When an Y2CoAl4Ge2(101) slab (space group I4/mmm) (8.0 Å thick film) is calculated with r²SCAN+rVV10, the work function is 3.96 eV.
When a NbGe(001) slab (space group P2_13) (12.7 Å thick film) is calculated with DFT (r2SCAN), the work function is 4.10 eV.
We ran r²SCAN+SOC on the (001) surface of RuRh2 (space group I4/mmm) (22.7 Å film) and found that its work function is 4.80 eV.
When a (001) thin film of WCr (thickness ≈ 12 Å) is calculated with DFT (PBEsol), the work function is 4.38 eV.